Calculated properties

Within PBEsol, ZnZrO3 [I4/mcm] is found to have a formation energy per atom of -2.3 eV/atom. Within GAM, monoclinic HfWO5 [Cm, No. 8] (remark: doubtful) is found to have a conduction-band effective mass of 0.81 m_e.